According to transition-state theory on HSE06-D3(BJ)//r2SCAN+rVV10, the reaction O-H* + Mo(NMe2)4 → O-Mo(NMe2)3* + HNMe2 (Mo(NMe2)4 = tetrakis(dimethylamido)molybdenum) at a full inhibitor layer of bis(dimethylamino)dimethylsilane (bound by SiMe2(NMe2)2 + H* → SiC4H12N* + C2H7N; 1.8 per nm²), less one molecule per cell, on a-Al2O3 (7.2 OH/nm²) (1.11 nm² slab cell, gas phase at 10 Pa) (remark: not checked against measurements; an unconfirmed saddle; its electronic state is in doubt; one patch of a glass that a learned potential made; the slab has a lower form; with estimated vibrations) has a log10 of net reaction events per site per second at 150 °C, disregarding competing reactions of 3.1, a log10 of net reaction events per site per second at 250 °C, disregarding competing reactions of 1.3 and a log10 of net reaction events per site per second at 350 °C, disregarding competing reactions of 0.2. According to r2SCAN + spin-orbit coupling + Boltzmann transport with a constant relaxation time, C14 Mg2Sr (relaxed using the r2SCAN functional) (remark: the same calculation in r2SCAN missed its lab check on Hall coefficients for a constant mean free path) has an ordinary low-field Hall coefficient RH for B ∥ a at 295 K (negative for electrons) of 8.76 ×10⁻¹⁰ m³/C, an ordinary weak-field Hall coefficient at 295 K with the field along the c axis (negative for electron-like carriers) of 3.66 ×10⁻¹⁰ m³/C and an ordinary Hall coefficient R0 in the weak-field limit at 295 K, averaged over directions (negative for electron-like carriers) of 7.06 ×10⁻¹⁰ m³/C. At the ωB97M-V//ωB97X-D3(BJ) level, gas-phase NH3 activation by CoCl2 through oxidative addition to yield CoH(NH2)Cl2 (remark: this method missed its lab check on transition metals' reaction enthalpies; a species has a lower, rearranged form; a species is a high-lying doublet, not what would really form) shows a 298 K reaction enthalpy of 238.2 kJ mol⁻¹, a molar Gibbs energy change on reaction at 100 °C and a pressure of 1 bar of 286.0 kJ mol⁻¹, a molar Gibbs energy change on reaction at 200 °C and a pressure of 1 bar of 298.1 kJ mol⁻¹, a molar Gibbs energy change on reaction at 300 °C and a pressure of 1 bar of 309.8 kJ mol⁻¹ and a molar Gibbs energy change on reaction at 400 °C and a pressure of 1 bar of 321.1 kJ mol⁻¹. According to r2SCAN+rVV10//PBE0-D3(BJ), the gas-phase reaction cyclo[C(CHCH2)CHCHCHCHCH] → cyclo[C(CCH2)CHCHCHCHCH] + H has a ΔH_298K of reaction of 402.3 kJ mol⁻¹.